Calculated properties

When the Y3Si5/Si junction with Sc-first stacking and a doping level of 2 × 10²⁰/cm³ is calculated with PBE, the electron barrier is 0.000697 eV, the work of separation is 2.52 J/m², the Fermi level's depth in the slab's own bands is 0.00 eV and the log10 of the p-type contact resistivity is -8.05 Ω cm². We ran PBE on the Ti/GaP(110) interface with an interlayer of 2 atomic layers of MgS and found that its electron barrier is 1.66 eV, its log10 of the density of mid-gap states is 13.01 per eV and cm², its work of separation is 1.26 J/m² and its pinning slope S is 0.28.